Calculated properties

When the recoil ejection of H from the surface of HF-treated Si(110) (starting termination of one H per top Si, uptake of 4.8 HF per nm²) (H coordinated to 1 Si of the surface and sitting 0.05 Å below the top atom, one run after a 4.338 eV kick straight out along the normal, lateral cell area 1.25 nm², 0 K) is calculated with r2SCAN molecular dynamics, the height of the H atom above its initial position at 1.93 fs is 0.54 angstrom, the height of the H atom above its initial position at 4.21 fs is 1.06 angstrom, the height of the H atom above its initial position at 7.24 fs is 1.55 angstrom, the height of the H atom above its initial position at 11.22 fs is 2.00 angstrom and the height of the H atom above its initial position at 17.9 fs is 2.54 angstrom.